DFT results

Crystal; Space group; experimental value; Functional; Theoretical electronic band gap [eV]
TiGa2MgO6; #146; -; HSE06; 5.09
Sb2O3; C2/m; Sb2O3 (phase not stated): band gap = 4.2 eV; HSE06; 3.88